Calculated properties

* CuAu-I ordered InGaAs2 (space group P-4m2), neutral Ga vacancy, 32-atom cell, from the pure elements: PET-OMAD-S (machine-learned potential) defect formation energy 2.90 eV
* CSi3 (space group P-4m2, No. 115), V_C (q = 0) center, under +1.2% of biaxial strain in the (001) plane, 32-atom cell, C-rich: MACE-MPA-0 (machine-learned potential) (remark: doubtful) defect formation energy 0.67 eV
* MgSSe2Sn2 (space group P-3m1, No. 164), V_S (q = 0) center, 24-atom cell, from the pure elements: r²SCAN defect formation energy 2.18 eV
* Ga4S2SeTe (space group R3m, No. 160), V_Se (q = 0) center, 32-atom cell, from the pure elements: PET-OMat-S (machine-learned potential) (remark: doubtful: it includes the strain energy of another functional's geometry) defect formation energy 2.54 eV
* BiSbSe3, V_Bi (q = 0) center in a sheet, 35-atom cell, from the pure elements: LDA defect formation energy 2.90 eV
* GeSi (space group Cm, No. 8), V_Ge (q = 0) center (next to 2 Ge and 2 Si), 30-atom cell, Ge-rich: optB86b-vdW (remark: doubtful: it includes the strain energy of another functional's geometry) defect formation energy 2.87 eV
* CdHgTe2 (space group P-4m2), neutral Hg-on-Cd antisite, 32-atom cell, from the pure elements: GGA-PBEsol (remark: doubtful) defect formation energy 0.45 eV
* Bi3SbS3Te3, neutral S vacancy (next to 4 Bi and 2 Sb) in a sheet, 20-atom cell, from the pure elements: GGA-PBE defect formation energy 1.56 eV
* N3Sc2Y (space group P-3m1, No. 164), V_Y (q = 0) center, 24-atom cell, from the pure elements: GGA-PBE (remark: doubtful: it includes the strain energy of another functional's geometry) defect formation energy 8.04 eV
* NbO8Ru3 (space group Cmmm, No. 65), V_Ru (q = 0) center (site 2 of 2), 24-atom cell, from the pure elements: r²SCAN (remark: doubtful: it includes the strain energy of another functional's geometry) defect formation energy 3.39 eV
* WGeSi (space group P4/nmm), neutral O interstitial, 24-atom cell, from the pure elements: LDA (remark: doubtful: it includes the strain energy of another functional's geometry) defect formation energy 3.69 eV
* AlIn3P3Sb (space group R3m, No. 160), V_Sb (q = 0) center, 32-atom cell, from the pure elements: MACE-MPA-0+D3(BJ) (machine-learned potential) defect formation energy 0.22 eV
* InTe (space group R3m, No. 160), V_Te (q = 0) center (site 2 of 2), under +1.2% of biaxial strain in the (0001) plane, 28-atom cell, In-rich: MACE-MPA-0+D3(BJ) (machine-learned potential) defect formation energy 1.39 eV
* AlGaIn2O6 (space group R3, No. 146), In_Al (q = 0) center, 40-atom cell, from the pure elements: LDA (remark: doubtful: it includes the strain energy of another functional's geometry) defect formation energy 3.92 eV
* GeSi9 (space group P1, No. 1), V_Si (q = 0) center (site 3 of 9), 30-atom cell, Ge-rich: SCAN (remark: doubtful: it includes the strain energy of another functional's geometry) defect formation energy 3.26 eV
* AlInP2 (space group P-4m2, No. 115), P_Al (q = 0) center, 32-atom cell, from the pure elements: GGA-PBEsol defect formation energy 2.94 eV
* CTaW (space group P3m1, No. 156), Ta_W (q = 0) center, 27-atom cell, from the pure elements: PET-OMat-S (machine-learned potential) defect formation energy -0.86 eV
* CeO3Sr (space group P3m1, No. 156), V_Sr (q = 0) center, 45-atom cell, from the pure elements: r²SCAN (remark: doubtful: it includes the strain energy of another functional's geometry) defect formation energy 9.62 eV
* fcc Ti, V_Ti (q = 0) center, 27-atom cell, from the pure elements: PET-OMat-S (machine-learned potential) defect formation energy 1.60 eV; vs lab value: Ti (P63/mmc): vacancy formation energy 1.27 eV
* MnS (space group R-3m, No. 166), V_Mn (q = 0) center, 28-atom cell, Mn-rich: GGA-PBE defect formation energy 0.95 eV
* ZrCu5 (space group F-43m), neutral Zr vacancy, 24-atom cell, Zr-rich: GGA-PBEsol defect formation energy 3.27 eV
* CoNiSi4 (space group Pmmn), neutral Co vacancy, 24-atom cell, from the pure elements: GGA-PBEsol defect formation energy 3.04 eV
* SSeZn2 (space group P3m1, No. 156), O_i (q = 0) center, 36-atom cell, from the pure elements: MACE-MPA-0 (machine-learned potential) (remark: doubtful) defect formation energy -0.31 eV
* Mg2CdZn2O5 (space group R3m), neutral Zn interstitial, 30-atom cell, from the pure elements: SevenNet-0 (machine-learned potential) defect formation energy 2.28 eV
* HfSi4Ti (space group F222, No. 22), Ti_Hf (q = 0) center, 36-atom cell, from the pure elements: PET-MAD-S 1.6 (machine-learned potential) defect formation energy -0.18 eV
* Al2Pd3 (space group I4/mmm, No. 139), V_Pd (q = 0) center (14-fold site), 25-atom cell, Al-rich: MACE-MPA-0 (machine-learned potential) defect formation energy 0.43 eV
* Ge7N16Si5 (space group P1, No. 1), V_N (q = 0) center (site 15 of 16), 28-atom cell, from the pure elements: GGA-PBE (remark: doubtful) defect formation energy 3.13 eV
* InN5Sc4 (space group C2/m, No. 12), O_i (q = 0) center, 30-atom cell, from the pure elements: GGA-PBE defect formation energy 0.84 eV
* LiAg3O2 (space group Ibam), neutral Li-on-Ag antisite (8-fold site), 24-atom cell, from the pure elements: WC (remark: doubtful: it includes the strain energy of another functional's geometry) defect formation energy -2.07 eV
* S5SeSn3 (space group P3m1, No. 156), V_S (q = 0) center (site 2 of 5), 36-atom cell, from the pure elements: PET-OMat-S+D3(BJ) (machine-learned potential) defect formation energy 1.86 eV
* Ba3O9SrTa2 (space group P-3m1, No. 164), V_Ta (q = 0) center, 30-atom cell, from the pure elements: LDA defect formation energy 18.45 eV
* MoSSe (space group P-6m2, No. 187), Se_Mo (q = 0) center (next to 6 Se), 24-atom cell, from the pure elements: vdW-DF2 (remark: doubtful: it includes the strain energy of another functional's geometry) defect formation energy 6.18 eV